First-principles data

Task: estimate the r2SCAN+SOC result for a Sc₃Ru₂PdIn₃(101̄0) slab in P6̄2m (film thickness 6.6 Å) (remark: doubtful: it includes the strain energy of another functional's geometry).
Answer: surface energy per unit area 1.50 J/m²

Task: estimate the PBEsol result for the (010) surface of ZnSnO3 in Pnc2 (7.8 Å film).
Answer: conduction band minimum below the vacuum level 4.88 eV

Q: What does r2SCAN give for a neutral Si vacancy (site 1 of 4) in CaY3Si8 in P-4m2 (24-atom cell)?
A: The avg. 1NN radial relaxation around the defect (+ outward, − inward) is -0.364 Å and the maximum change in position of a host atom is 0.371 Å.

Q: What does r2SCAN give for the (100) surface of InGaSSe in P2/m (9.4 Å film)?
A: The surface energy per unit area is 0.44 J/m².

Q: What does N12 give for the (101) surface of Ru4FeGa5 in P4/mmm (11.7 Å film)?
A: The magnetic moment per atom is 0.13 Bohr magnetons per atom.

Task: estimate the HSE06 result for lithium gallium sulfide in I4̄2d.
Answer: ΔEf -1.14 eV atom⁻¹

Q: What does HSE06 give for a Mg₂HgZnS₄(100) slab in I4̄2m (film thickness 11.3 Å)?
A: The surface energy per unit area is 0.93 J/m².

Task: estimate the HSE06+D3 result for CdAt2 in R-3m.
Answer: electron effective mass 0.15 m₀

Q: What does r2SCAN give for a (110)-oriented slab of Nb₈Pt (around 14 Å in thickness)?
A: The computed bandgap energy is 0.00 eV.

Q: What does AM05 give for Cd substituting for Al (next to 4 Rh and 4 Ru) in Ru3RhAl4 in P4/mmm (1 in 16)?
A: The DOS near EF (about ±0.4 eV) is 0.631 states/eV per atom.

Task: estimate the r2SCAN result for a neutral tantalum-on-zirconium antisite defect (Ta_Zr) in ZrTa₂N₄ in Cmcm (42-site supercell, all Δμ = 0 relative to the elemental phases).
Answer: formation energy E_f 1.86 eV

Q: What does r2SCAN give for a TiNbMo₄(100) slab in Cmmm (film thickness 8.9 Å)?
A: The DOS near EF (about ±0.2 eV) is 0.831 states/eV per atom.

Task: estimate the r2SCAN result for CoPt₂Ni₃ in P3̄m1.
Answer: magnetic moment per atom 0.83 Bohr magnetons per atom

Q: What does evGW@r2SCAN give for Cs₄Cl₃Br in Pm3̄m?
A: The computed widest DOS gap near the Fermi level EF is 7.717 eV and the computed HOMO-LUMO gap is 7.717 eV.

Q: What does r2SCAN give for a neutral molybdenum monovacancy (V_Mo) (site 1 of 5) in WMo₅N₃ in P3m1 (36 atoms per supercell)?
A: The DOS near EF (about ±0.4 eV) is 0.565 states/eV per atom.

Task: estimate the r2SCAN+rVV10 result for a LaIrO₄(001) slab in P2₁/c (film thickness 11.1 Å).
Answer: DOS near EF (about ±0.2 eV) 0.531 states/eV per atom

Q: What does r2SCAN give for a neutral Sc vacancy in MgSc2In in Cmcm (32-atom cell)?
A: The avg. 1NN radial relaxation around the defect (+ outward, − inward) is -0.074 Å and the maximum change in position of a host atom is 0.231 Å.

Task: estimate the vdW-DF result for a neutral platinum monovacancy (V_Pt) in PtPd₃In₄ in R3 (32 atoms per supercell) (remark: doubtful).
Answer: DOS near EF (about ±0.4 eV) 0.299 states/eV per atom

Task: estimate the r2SCAN result for the (110) surface of FeAuSb4 in P2/m (6.3 Å film).
Answer: average nearest-neighbor distance 2.472 Å, vertical distance between the film's topmost and bottommost nuclei 4.268 Å and shortest interatomic distance d_min 2.412 Å

Task: estimate the mBEEF result for cadmium incorporated on the tin sublattice (Cd_Sn) in Cr3Si-type Mo₃Sn (1-in-8 replacement).
Answer: DOS near EF (about ±0.4 eV) 0.550 states/eV per atom

Q: What does HSEsol give for Au5Cu in P-62m?
A: The DOS near EF (about ±0.4 eV) is 0.276 states/eV per atom.

Task: estimate the PBEsol result for a MgTi(101) slab in P4/nmm (film thickness 13.7 Å).
Answer: work function 3.65 eV

Q: What does r2SCAN give for a neutral gold monovacancy (V_Au) (site 3 of 3) in La₂Au₄AgGe₃ in P4̄m2 (30 atoms per supercell)?
A: The avg. 1NN radial relaxation around the defect (+ outward, − inward) is -0.346 Å and the maximum change in position of a host atom is 0.808 Å.

Q: What does HSE06 give for a Ti₈Ta₆Al(101̄1) slab in R3̄ (film thickness 11.8 Å)?
A: The DOS near EF (about ±0.2 eV) is 0.706 states/eV per atom.

Q: What does PBEsol+DMFT give for niobium incorporated on the titanium sublattice (Nb_Ti) in Hf₂ZrTiO₈ in P4̄2m (1-in-4 replacement)?
A: The largest screened d-shell local moment in the paramagnetic phase is 0.910 Bohr magnetons and the maximum instantaneous local moment of a d shell is 1.512 Bohr magnetons.

Q: What does PBEsol give for Cs₃BP₂ in C2/c?
A: The ΔEf is -0.41 eV atom⁻¹.

Q: What does PBEsol give for a uranium(V,VI) oxide(100) slab in Cmmm (film thickness 6.9 Å) (remark: doubtful)?
A: The DOS near EF (about ±0.2 eV) is 1.215 states/eV per atom and the electron spin polarization in an energy window around EF is 98.73 %.

Q: What does PET-OMat-S (machine-learned potential) give for Hf₄AuS₈ in F4̄3m (remark: without LO-TO splitting)?
A: The highest-frequency Γ mode without LO–TO splitting is 379 1/cm.

Q: What does rVV10 give for a 2D sheet of RaGa₂Br₆ in R3 (1-layer)?
A: The harmonic average of the effective mass of holes over crystal directions is 6.585 m₀.

Task: estimate the LDA result for gold incorporated on the silicon sublattice (Au_Si) in dihafnium silicide in I4/mcm (1-in-8 replacement).
Answer: DOS near EF (about ±0.4 eV) 0.661 states/eV per atom

Q: What does PBEsol give for a ZrMn₆Ge₆(101̄1) slab in P6/mmm (film thickness 7.7 Å)?
A: The computed bandgap energy is 0.00 eV.

Q: What does SG4 give for TiCu₂Al₄ in R3m?
A: The computed bandgap energy is 0.00 eV.